At the GGA-PBEsol level, In on the Al site (site 1 of 3) in Cu4ZnAl3 (Pmma) (1 in every 12 substituted) (remark: doubtful) shows an energy of substitution of 0.89 eV. At the r2SCAN meta-GGA level, Ir2SnPb (Amm2) shows a DOS within ~0.4 eV of EF of 0.438 states/eV per atom and an E_mix (ref. IrSn and IrPb, both P63/mmc) of 5.070 meV/atom.